Computed values

With DFT-PBE, we obtain for BaCaF₂Br₂ (R3m) a mean electron mass of 0.45 m_e.

Calculations on AgAu₆Sn₅ (P3m1) with DFT (LDA) (remark: doubtful: it includes the strain energy of another functional's geometry) yield an energy of formation of 0.0 eV/atom.

With PBE+D3(BJ), we obtain for ordered VS₀.₅Se₁.₅ (P3m1) (at the lattice parameters of W₂SSe₃) a density of states within about 0.2 eV of the Fermi level of 0.369 states/eV per atom, a spin polarisation near the Fermi level of -17.95 % and a largest spin moment on one atom of 0.832 μB.

With DFT-PBEsol, we obtain for a free-standing 2D crystal of ZrSn₂S₆ (at the lattice parameters of TiSn₂S₆) an ionization energy of 6.4 eV.

Calculations on CsLuAg₈Sb₄ (C2/m) with DFT-PBE yield an energy of formation of -0.1 eV/atom.

With DFT-PBEsol, we obtain for LiBiTeO₆ (Imma) (ε_biax = +1% in the (001) plane) an energy relative to the unstrained cell of 1.678 meV/atom and a mean in-plane stress, positive in tension of 1.694 GPa.

With DFT (LDA), we obtain for CrPdOSe (Pm) (+1.5% uniaxial strain along [100]) a volume of 14 Å³/atom.

Calculations on SiGe5P8 (Pm) with PET-OMAD-S (machine-learned potential) yield a volume of 22 Å³/atom.

With TPSS, we obtain for Heusler FeCo₂In (remark: doubtful) a density of states within about 0.2 eV of the Fermi level of 0.315 states/eV per atom and a spin polarisation near the Fermi level of 28.78 %.

Calculations on ThGa (R3̄m) with rVV10+SOC (remark: doubtful: it relaxed to a cell whose proportions differ from the given one's by over 8%) yield a density of states within about 0.2 eV of the Fermi level of 0.931 states/eV per atom, a mean Fermi velocity of 4.144 10⁵ m/s and an energy relative to the Pnma structure of 258.7 meV/atom.

With DFT-PBE, we obtain for Li₂Ag₄ZnPb (R3̄m) (ε_biax = -2.4% in the (0001) plane) (remark: doubtful) a strain normal to the (0001) plane of 2.241 %.

With GW (G0W0 from PBEsol), we obtain for GaAl₂P₃ (I4̄m2) a theoretical band gap of 2.2 eV.

Calculations on ordered Ge₀.₂₅Si₀.₇₅ (P3m1) (ε_biax = +1.2% in the (0001) plane) with DFT-PBE (remark: doubtful) yield a mean electron mass of 0.28 m_e.

With DFT-PBEsol, we obtain for ordered Hf₀.₅Ti₀.₅Se₂ (I4̄m2) (at 5 GPa) a lattice constant a of 5.085 Å, a lattice constant c of 9.789 Å, a density of 7.116 g/cm³, a mean distance to the nearest neighbour of 2.527 Å and a mean distance from the Se site to its 3 nearest neighbours of 2.547 Å.

Calculations on ordered In₀.₇₅Ga₀.₂₅N (P4̄3m) (ε_biax = +1.2% in the (110) plane) with DFT-PBEsol yield an energy relative to the unstrained cell of 3.301 meV/atom and a mean in-plane stress, positive in tension of 3.211 GPa.

With DFT-PBEsol, we obtain for CuBeN (P21/c) a mean distance from the Cu site to its 11 nearest neighbours of 2.541 Å.